compound & symmetry & theory & result \\
\hline
tetragonal Sc$_2$RhSn & P4/mmm, tetragonal & r2SCAN & bulk modulus 98 GPa \\
orthorhombic MgAg$_3$Sn$_2$ & Cmcm, orthorhombic & r2SCAN & absorption of a small sphere in water (400 to 700 nm) 12 μm²/μm³; absorption of a small sphere in water (700 to 1350 nm) 2.7 μm²/μm³ \\
monoclinic K$_2$U$_2$TiS$_6$ & C2/m, monoclinic & r²SCAN+rVV10 & volume 26.4 Å³/atom \\
tetragonal MgMn$_2$Ga$_2$ & P4/mbm, tetragonal & r2SCAN & magnetic moment 1.34 μB/atom \\
trigonal Ra$_3$ZnGe$_2$O$_8$ & P-3m1, trigonal & r2SCAN & distance to the next valence band 0.00 eV \\
DyMgSn & I4/mmm & r2SCAN & states at the Fermi level 0.33 per eV per atom \\
monoclinic Ag$_4$SbSe$_4$ & C2/m, monoclinic & r²SCAN+rVV10 & elastic constant (C11) 49.0 GPa; elastic constant (C12) 23.8 GPa; elastic constant (C13) 9.6 GPa; elastic constant (C22) 62.5 GPa; elastic constant (C23) 0.1 GPa; elastic constant (C33) 57.3 GPa \\
Fe5SiB2 & I4/mcm & r2SCAN & states at the Fermi level per eV per atom of its element (Fe 3d) 0.67; states at the Fermi level per eV per atom of its element (Si 3p) 0.15; states at the Fermi level per eV per atom of its element (B 2p) 0.19 \\
orthorhombic RhPtZnGa & Pmmm, orthorhombic & r2SCAN & width of hyperbolic range 0.00 eV; mean interband ε2 from 800 to 2500 nm 34 \\
hexagonal GdRh$_3$Si$_2$ & P6/mmm, hexagonal & r2SCAN & states at the Fermi level per eV per atom of its element (Gd 5d) 0.29; states at the Fermi level per eV per atom of its element (Gd 4f) 0.018; states at the Fermi level per eV per atom of its element (Rh 4d) 0.19; states at the Fermi level per eV per atom of its element (Si 3p) 0.19 \\
hexagonal La$_2$O$_2$S & P-3m1, trigonal & r2SCAN & distance to the next valence band 0.00 eV \\
triclinic Ba$_2$Zn$_2$B$_6$O$_{13}$ & P-1, triclinic & r2SCAN & energy above hull 0.0 meV/atom; cohesive energy 6.16 eV/atom; density 4.01 g/cm³ \\
beta-TeI & C2/m, monoclinic & r²SCAN+rVV10 & nearest neighbours (Te–I) 2.78 Å; nearest neighbours (Te–Te) 2.93 Å \\
monoclinic Y$_6$CN$_2$S$_2$ & C2/m, monoclinic & r2SCAN & colour CIELAB (L*) 62; colour CIELAB (a*) -1; colour CIELAB (b*) 11; colour CIELAB (C*) 11 \\
Ca5Pd & Pmma & r2SCAN & resistivity times mean free path along worst axis 26.5 ×10⁻¹⁶ Ω m² \\
C13H10Cl2N2PtS & P-1 & r²SCAN+rVV10 & electron density of states mass 13 m_e; effective density of conduction states at 300 K 1.2e+21 per cm³; distance to the next conduction band 0.17 eV; hole mass 8.0 m_e; hole density of states mass 8.3 m_e; effective density of valence states at 300 K 6e+20 per cm³ \\